{"compound": "rhombohedral BiSc2Se", "space_group": "R-3m, No. 166", "system": "Ta atom occupying a Sc lattice site (Ta_Sc), substituted fraction x = 1/14", "method": "r2SCAN+D3(BJ)-ATM", "density of states within about 0.4 eV of the Fermi level [states/eV per atom]": 0.420}
{"compound": "tetragonal Au2Pd5V(100) slab", "space_group": "I4/mmm, No. 139", "system": "5.9 Å slab", "method": "r²SCAN", "density of states within about 0.2 eV of the Fermi level [states/eV per atom]": 0.732, "spin polarisation near the Fermi level [%]": 20.64, "largest spin moment on one atom [μB]": 1.800}
{"compound": "orthorhombic Sn2AuNi(100) slab", "space_group": "Pmmn, No. 59", "system": "5.8 Å slab", "method": "HSE", "calculated band gap [eV]": 0.0}
{"compound": "rhombohedral AlZnSbTe(11-20) slab", "space_group": "R3m, No. 160", "system": "4.3 Å slab", "method": "HSE12", "calculated band gap [eV]": 2.8}
{"compound": "cubic TlSr(110) slab", "space_group": "Pm-3m, No. 221", "system": "11.4 Å slab", "method": "GGA-PBEsol", "calculated band gap [eV]": 0.0}
{"compound": "monoclinic VNb8", "space_group": "C2/m, No. 12", "method": "GGA-PBEsol", "volume [Å³/atom]": 17}
{"compound": "monoclinic Mn2PbI6", "space_group": "C2/m, No. 12", "method": "HSE06+D3", "lattice constant a [Å]": 18.67, "lattice constant b [Å]": 4.270, "lattice constant c [Å]": 8.894, "density [g/cm³]": 5.188, "mean distance to the nearest neighbour [Å]": 2.951, "β of the conventional cell [°]": 103.1}
{"compound": "tetragonal Mo2GeSi3(110) slab", "space_group": "P4mm, No. 99", "system": "4.6 Å slab", "method": "MACE-MPA-0 (machine-learned potential)", "surface energy [J/m2]": 1.8}
{"compound": "orthorhombic Ag5Se2S(100) slab", "space_group": "Imm2, No. 44", "system": "10.9 Å slab", "method": "r²SCAN", "density of states within about 0.2 eV of the Fermi level [states/eV per atom]": 0.496}
{"compound": "cubic AuYCaGe", "space_group": "F-43m, No. 216", "system": "Si atom occupying a Ge lattice site (Si_Ge), substituted fraction x = 1/8", "method": "GGA-PBEsol", "density of states within about 0.4 eV of the Fermi level [states/eV per atom]": 0.362}
{"compound": "Zr5Sn3Si", "space_group": "P63/mcm", "system": "In substituting for Sn, 1 in 12", "method": "GGA-PBEsol", "density of states within about 0.4 eV of the Fermi level [states/eV per atom]": 0.626}
{"compound": "hexagonal Pt3B", "space_group": "P6322, No. 182", "system": "Se atom occupying a B lattice site (Se_B), substituted fraction x = 1/6", "method": "HSE", "remark": "doubtful: it includes the strain energy of another functional's geometry", "substitution energy [eV]": 2.3}
{"compound": "orthorhombic ZnRuLaSrBa2O8", "space_group": "Amm2, No. 38", "method": "HSE", "mean distance from Ba to its nearest neighbour [Å]": 2.575}
{"compound": "monoclinic Sn5S8Se2", "space_group": "C2/m, No. 12", "system": "sheet, 1 layer thick", "method": "r2SCAN+D3(BJ)", "ionization energy [eV]": 6.5}
{"compound": "tetragonal CuTiZr(100) slab", "space_group": "I4mm, No. 107", "system": "9.2 Å slab", "method": "r2SCAN+SOC", "density of states within about 0.2 eV of the Fermi level [states/eV per atom]": 1.084}
{"compound": "Ni2PTe2", "space_group": "P63/mmc", "system": "sheet, 3 layers", "method": "DFT-LDA", "calculated band gap [eV]": 0.0}
{"compound": "Cd4Hg3Te7", "space_group": "C2", "method": "r2SCAN0", "calculated widest gap near the Fermi level [eV]": 1.505, "calculated gap between filled and empty levels [eV]": 1.505}
{"compound": "WIr", "system": "(110) film, about 8 Å thick ({100} on the underlying cubic axes), with Ni for the outermost Ir", "method": "HSE", "density of states within about 0.2 eV of the Fermi level [states/eV per atom]": 0.457}
{"compound": "wolframite-type MoNiO4", "system": "Si atom occupying a Mo lattice site (Si_Mo), substituted fraction x = 1/4", "method": "PBEsol+DMFT", "remark": "not the ground state", "largest lasting moment of a d shell in the paramagnet [μB]": 1.750, "largest instantaneous moment of a d shell [μB]": 1.835}
{"compound": "HfRhSi", "space_group": "Pnma", "method": "DFT-LDA", "remark": "doubtful: it includes the strain energy of another functional's geometry", "energy of formation [eV/atom]": -1.1}
{"compound": "monoclinic Al9MoNb2", "space_group": "C2/m, No. 12", "method": "r²SCAN", "remark": "doubtful: a reported test of magnetic order or of stability may not show what is said of it", "density of states within about 0.4 eV of the Fermi level [states/eV per atom]": 0.184, "largest spin moment on one atom [μB]": 0.505}
{"compound": "monoclinic Al5Ti2(100) slab", "space_group": "C2/m, No. 12", "system": "11.3 Å slab", "method": "GGA-PBEsol", "surface energy [J/m2]": 2.0}
{"compound": "tetragonal Ga4Zn3PtBa2", "space_group": "P-4m2, No. 115", "system": "Ni atom occupying a Pt lattice site (Ni_Pt), substituted fraction x = 1/4", "method": "r²SCAN", "lattice constant a [Å]": 4.487, "lattice constant c [Å]": 10.75, "mean distance from the doped site to its 4 nearest neighbours [Å]": 2.479, "change in volume per atom [%]": -0.583}
{"compound": "tetragonal Au3NbZr4", "space_group": "P4/mmm, No. 123", "system": "Sc atom occupying a Nb lattice site (Sc_Nb), substituted fraction x = 1/4", "method": "HSE", "remark": "doubtful: it relaxed to a cell whose proportions differ from the given one's by over 8%", "density of states within about 0.4 eV of the Fermi level [states/eV per atom]": 0.807}
{"compound": "rhombohedral GeSi13", "space_group": "R3m, No. 160", "method": "MACE-MPA-0 (machine-learned potential)", "elastic constant C44 [GPa]": 42.13, "Poisson's ratio (Hill average)": 0.261, "Vickers hardness (empirical estimate) [GPa]": 7.289}
{"compound": "monoclinic CoRh4(001) slab", "space_group": "C2/m, No. 12", "system": "5.6 Å slab", "method": "DFT-LDA", "density of states within about 0.2 eV of the Fermi level [states/eV per atom]": 2.108, "spin polarisation near the Fermi level [%]": -1.04, "largest spin moment on one atom [μB]": 1.518}
{"compound": "CuAl2AsSe2", "space_group": "I-4m2", "system": "(100) surface, 3.9 Å film", "method": "vdW-DF2", "ionization energy [eV]": 5.0}
{"compound": "hexagonal PtLuAs", "space_group": "P63/mmc, No. 194", "system": "Si atom occupying an As lattice site (Si_As), x_Si = 25%", "method": "r²SCAN", "lattice constant a [Å]": 4.202, "lattice constant c [Å]": 15.09, "mean distance from the doped site to its 3 nearest neighbours [Å]": 2.430, "change in volume per atom [%]": -0.402}
{"compound": "orthorhombic SnGeSi(010) slab", "space_group": "Imma, No. 74", "system": "4.2 Å slab, dangling bonds saturated with H", "method": "HSE", "electron affinity [eV]": 3.3}
{"compound": "tetragonal Cu4Ni4Rh", "space_group": "I4/mmm, No. 139", "method": "HSE", "calculated band gap [eV]": 0.0}
{"compound": "triclinic NiTe2V2O10", "space_group": "P-1, No. 2", "system": "neutral vacancy on the O sublattice (v_O) (next to 1 Ni and 2 Te), simulation box of 30 atoms", "method": "r²SCAN", "calculated widest gap near the Fermi level [eV]": 0.816, "calculated gap between filled and empty levels [eV]": 0.816}
{"compound": "cubic CrLaF6(001) slab", "space_group": "Fm-3m, No. 225", "system": "12.6 Å slab", "method": "GGA-PBEsol", "largest spin moment on one atom [μB]": 2.480}